WC predicts that the (100) face of tetragonal ScPt₂Zn (No. 119) (5.7-Å-thick slab) has a density of states N(E) averaged over approximately EF ± 0.2 eV of 0.705 states/eV per atom.